Within DFT-r2SCAN, Lu7Pt16Cu8Be (space group P4/mmm) is found to have a lowest optical vibration at Γ of 58 cm⁻¹ and a highest vibration at Γ, without the longitudinal shift of 194 cm⁻¹.

CaNi$_{2}$O$_{3}$(O$_{2}$) (space group Pmmn, No. 59) was studied in r2SCAN+U, where its lowest optical vibration at Γ equals 90 cm⁻¹ and its highest vibration at Γ, without the longitudinal shift equals 837 cm⁻¹.

FeSi22O44(PO4) (space group P1) was studied in DFT-r2SCAN, where its lowest optical vibration at Γ equals 50 cm⁻¹.

Within r2SCAN+rVV10, ordered Ga$_{0.8}$Al$_{0.2}$N (space group P$\bar{4}$m2, No. 115) is found to have a lowest optical vibration at Γ of 76 cm⁻¹ and a highest vibration at Γ, with the longitudinal shift of 851 cm⁻¹.

Within DFT-r2SCAN, Gd$_{2}$MgHfO$_{6}$ (space group P2$_{1}$/c, No. 14) is found to have a lowest optical vibration at Γ of 74 cm⁻¹.

Within DFT-r2SCAN, Mo2Au2CO2 (space group R-3m) is found to have a lowest optical vibration at Γ of 10 cm⁻¹ and a highest vibration at Γ, without the longitudinal shift of 707 cm⁻¹.

Within r2SCAN+U, CaNdNiTaO$_{6}$ (space group P$\bar{1}$, No. 2) is found to have a lowest optical vibration at Γ of 83 cm⁻¹.

ErSc4SbAs4 (space group I4/m) was studied in DFT-r2SCAN, where its lowest optical vibration at Γ equals 74 cm⁻¹ and its highest vibration at Γ, without the longitudinal shift equals 240 cm⁻¹.

Within DFT-r2SCAN, Ca$_{4}$UON$_{4}$ (space group I4/m, No. 87) is found to have a lowest optical vibration at Γ of 166 cm⁻¹ and a highest vibration at Γ, without the longitudinal shift of 655 cm⁻¹.

Within DFT-r2SCAN, Sr$_{3}$La$_{4}$Ge$_{13}$ (space group Cmcm, No. 63) is found to have a lowest optical vibration at Γ of -15 cm⁻¹ and a highest vibration at Γ, without the longitudinal shift of 253 cm⁻¹.

Mn2Sc3AlO8 (space group P4332) was studied in r2SCAN+U, where its lowest optical vibration at Γ equals 118 cm⁻¹.

Within r2SCAN+rVV10, NaSiO(OH)$_{3}$ (space group R$\bar{3}$, No. 148) is found to have a lowest optical vibration at Γ of 125 cm⁻¹ and a highest vibration at Γ, with the longitudinal shift of 3084 cm⁻¹.